| formula | symmetry | system | method | remark | result |
|---|---|---|---|---|---|
| monoclinic ZrO2 | P21/c | C on O's site next to Nb on Zr's site, charge -2, spin 1/2, on the O site with 4 Zr at a mean 2.21 Å, about C1 symmetry, nucleus: O with 3 Zr at 2.14 to 2.25 Å and 1 Nb at 2.20 Å, 2.2 Å from the atom with the most spin | HSE06 | - | isotropic ¹⁷O hyperfine coupling a -2.01 MHz; axial ¹⁷O hyperfine coupling b (A∥ = a + 2b) -4.04 MHz; quadrupole coupling eQVzz/h of ¹⁷O -1.00 MHz; field-gradient asymmetry η 0.55; net spin on the atom (in its Voronoi cell) 0.035 electrons; net p spin on the atom (in its PAW sphere) 0.008 electrons |
| sapphire (alumina) | - | Ga–Ga defect pair (Ga$_{\mathrm{Al}}$–Ga$_{\mathrm{Al}}$), charge -1, spin 1/2, about C1 symmetry, nucleus: O with 2 Al at 1.79 to 1.86 Å and 2 Ga at 1.99 to 2.00 Å, 2.0 Å from the atom with the most spin | DD-PBE0 on HSE06 geometries | this charge is never the stable one | isotropic ¹⁷O hyperfine coupling a -189 MHz; axial ¹⁷O hyperfine coupling b (A∥ = a + 2b) -16.4 MHz; net spin on the atom (in its Voronoi cell) 0.110 electrons |
| polar orthorhombic hafnium oxide | Pca2$_{1}$, orthorhombic | N–H defect pair (N$_{\mathrm{O}}$–H$_{\mathrm{i}}$), charge +1, spin 1/2, on the O site with 3 Hf at a mean 2.10 Å, about C1 symmetry, nucleus: O with 4 Hf at 2.12 to 2.31 Å, 2.56 Å from the atom with the most spin | DD-PBE0 on HSE06 geometries | this charge is never the stable one; the electron may be partly the host's own | isotropic ¹⁷O hyperfine coupling a -7.85 MHz; axial ¹⁷O hyperfine coupling b (A∥ = a + 2b) -5.36 MHz; quadrupole coupling eQVzz/h of ¹⁷O -0.97 MHz; net spin on the atom (in its Voronoi cell) 0.030 electrons |
| ordered Hf$_{0.5}$Zr$_{0.5}$O$_{2}$ | Pc, monoclinic | Ga–Sc defect pair (Ga$_{\mathrm{Hf}}$–Sc$_{\mathrm{Hf}}$), polar orthorhombic phase, Hf and Zr in alternate (001) planes, charge -1, spin 1/2, about C1 symmetry, nucleus: O with 1 Sc at 2.05 Å, 1 Zr at 2.11 Å and 1 Hf at 2.17 Å, 2.69 Å from the atom with the most spin | r2SCAN on HSE06 geometries | this charge is never the stable one; in a test radical the isotropic part was over 25% off the all-electron value | isotropic ¹⁷O hyperfine coupling a -17.0 MHz; axial ¹⁷O hyperfine coupling b (A∥ = a + 2b) -13.9 MHz |
| beta-gallium oxide | C2/m, monoclinic | Mg–Zn defect pair (Mg$_{\mathrm{Ga}}$–Zn$_{\mathrm{Ga}}$), charge -1, spin 1/2, on the Ga site with 4 O at a mean 1.84 Å and the Ga site with 6 O at a mean 2.00 Å, about C1 symmetry, nucleus: O with 3 Ga at 1.86 to 1.99 Å, 2.53 Å from the atom with the most spin | HSE06 | - | isotropic ¹⁷O hyperfine coupling a -30.2 MHz; axial ¹⁷O hyperfine coupling b (A∥ = a + 2b) -21.5 MHz; quadrupole coupling eQVzz/h of ¹⁷O 3.58 MHz; field-gradient asymmetry η 0.03; net spin on the atom (in its Voronoi cell) 0.122 electrons; net s spin on the atom (in its PAW sphere) 0.005 electrons |
| rock-salt magnesium oxide | - | Al–vacancy defect pair (Al$_{\mathrm{Mg}}$–Vac$_{\mathrm{Mg}}$), charge 0, spin 1/2, about Cs symmetry, nucleus: O with 6 Mg at 2.08 to 2.16 Å, 2.92 Å from the atom with the most spin, mean of 2 alike | PBEsol on HSE06 geometries | HSE06, which gave the structure, may spread the hole too far; its structure isn't quite that of the measured centre | isotropic ¹⁷O hyperfine coupling a -1.22 MHz; axial ¹⁷O hyperfine coupling b (A∥ = a + 2b) -6.05 MHz; quadrupole coupling eQVzz/h of ¹⁷O -0.67 MHz; net spin on the atom (in its Voronoi cell) 0.037 electrons |
| hexagonal La2O3 | P-3m1 | Y on La's site next to interstitial H, charge 0, spin 1/2, about Cs symmetry, nucleus: O with 4 La at 2.36 to 2.43 Å and 1 H at 2.46 Å, 2.46 Å from the atom with the most spin, mean of 2 alike | PBEsol on HSE06 geometries | this charge is never the stable one | isotropic ¹⁷O hyperfine coupling a -8.31 MHz; axial ¹⁷O hyperfine coupling b (A∥ = a + 2b) -11.0 MHz; quadrupole coupling eQVzz/h of ¹⁷O -0.54 MHz; net spin on the atom (in its Voronoi cell) 0.068 electrons |
| zircon-type hafnium silicate | - | N–Y defect pair (N$_{\mathrm{O}}$–Y$_{\mathrm{Hf}}$), charge 0, spin 1, about Cs symmetry, nucleus: O with 1 Si at 1.63 Å and 2 Hf at 2.13 to 2.29 Å, 2.59 Å from the atom with the most spin, mean of 2 alike | DD-PBE0 on HSE06 geometries | - | isotropic ¹⁷O hyperfine coupling a -8.88 MHz; axial ¹⁷O hyperfine coupling b (A∥ = a + 2b) -5.82 MHz; quadrupole coupling eQVzz/h of ¹⁷O -2.51 MHz; net spin on the atom (in its Voronoi cell) 0.062 electrons |
| α-quartz silica | - | S–H defect pair (S$_{\mathrm{O}}$–H$_{\mathrm{i}}$), charge 0, spin 1/2, about C1 symmetry, nucleus: O with 2 Si at 1.61 Å, 2.55 Å from the atom with the most spin | r2SCAN on HSE06 geometries | this charge is never the stable one; in a test radical the isotropic part was over 25% off the all-electron value | isotropic ¹⁷O hyperfine coupling a -19.6 MHz; axial ¹⁷O hyperfine coupling b (A∥ = a + 2b) -2.65 MHz |
| cubic yttrium oxide | Ia$\bar{3}$, cubic | Al on the Y site, charge -1, spin 1/2, on the Y site with 6 O at a mean 2.28 Å, about C1 symmetry, nucleus: O with 4 Y at 2.21 to 2.28 Å, 4.14 Å from the atom with the most spin | r2SCAN on HSE06 geometries | in a test radical the isotropic part was over 25% off the all-electron value | isotropic ¹⁷O hyperfine coupling a -16.7 MHz; axial ¹⁷O hyperfine coupling b (A∥ = a + 2b) -3.31 MHz |
| C | Fd-3m | O on C's site next to Sn on C's site, charge +1, spin 1/2, about Cs symmetry, nucleus: O with 2 C at 1.45 Å and 1 Sn at 1.88 Å, part of the defect, 2.09 Å from the atom with the most spin | DD-PBE0 on HSE06 geometries | - | isotropic ¹⁷O hyperfine coupling a -220 MHz; axial ¹⁷O hyperfine coupling b (A∥ = a + 2b) -11.5 MHz; quadrupole coupling eQVzz/h of ¹⁷O -10.5 MHz; net spin on the atom (in its Voronoi cell) 0.086 electrons |
| wurtzite zinc oxide | P6$_{3}$mc, hexagonal | interstitial N, charge 0, spin 1/2, about Cs symmetry, nucleus: O with 1 N at 1.36 Å and 2 Zn at 1.97 Å, 1.36 Å from the atom with the most spin | PBEsol on HSE06 geometries | - | isotropic ¹⁷O hyperfine coupling a -11.1 MHz; axial ¹⁷O hyperfine coupling b (A∥ = a + 2b) -34.7 MHz; quadrupole coupling eQVzz/h of ¹⁷O 11.5 MHz; net spin on the atom (in its Voronoi cell) 0.187 electrons |
| tetragonal germanium dioxide | - | Sb–vacancy defect pair (Sb$_{\mathrm{Ge}}$–Vac$_{\mathrm{Ge}}$), charge -2, spin 1/2, about C1 symmetry, nucleus: O with 3 Ge at 1.86 to 1.92 Å, 2.56 Å from the atom with the most spin | DD-PBE0 on HSE06 geometries | - | isotropic ¹⁷O hyperfine coupling a -4.33 MHz; axial ¹⁷O hyperfine coupling b (A∥ = a + 2b) -4.10 MHz; quadrupole coupling eQVzz/h of ¹⁷O 7.60 MHz; net spin on the atom (in its Voronoi cell) 0.019 electrons |
| bixbyite indium oxide | - | Hf–F defect pair (Hf$_{\mathrm{In}}$–F$_{\mathrm{i}}$), charge +1, spin 1/2, on the In site with 6 O at a mean 2.19 Å, about C1 symmetry, nucleus: O with 4 In at 2.13 to 2.23 Å, 2.62 Å from the atom with the most spin | r2SCAN on HSE06 geometries | a lower, rearranged state exists; in a test radical the isotropic part was over 25% off the all-electron value | isotropic ¹⁷O hyperfine coupling a -15.7 MHz; axial ¹⁷O hyperfine coupling b (A∥ = a + 2b) -16.4 MHz |
| antiferrodistortive strontium titanate | - | Pt on the Ti site, charge +1, spin 1/2, about C1 symmetry, nucleus: O with 1 Pt at 1.94 Å, 1 Ti at 2.04 Å and 3 Sr at 2.66 to 2.78 Å, 1.94 Å from the atom with the most spin | r2SCAN on HSE06 geometries | some of the distortion may be the host's own; in a test radical the isotropic part was over 25% off the all-electron value | isotropic ¹⁷O hyperfine coupling a -13.1 MHz; axial ¹⁷O hyperfine coupling b (A∥ = a + 2b) -18.7 MHz |